Computed values

formula & system & method & remark & spacing between the facing atomic planes of layers 1 and 2 (from the bottom) [Å] & spacing between the facing atomic planes of layers 2 and 3 (from the bottom) [Å] & spacing between the facing atomic planes of layers 3 and 4 (from the bottom) [Å] & spacing between the facing atomic planes of layers 4 and 5 (from the bottom) [Å] \\
\hline
5-layer stack of BN in Ab Bc Ca Ab Ca stacking & registry given bottom first, anions in caps & DFT-LDA & not checked against measurements & 3.228 & 3.233 & 3.232 & 3.227 \\
van der Waals stack of 5 WSe$_2$ sheets in the order AbA, CaC, AcA, CbC, BcB & registry given bottom first, anions in caps & rev-vdW-DF2 & not checked against measurements & 3.187 & 3.179 & 3.187 & 3.177 \\